{"compound": "Ta7In", "space_group": "Cmmm", "method": "DFT-r2SCAN", "lattice constant a [Å]": 6.623, "lattice constant b [Å]": 13.12, "lattice constant c [Å]": 3.392}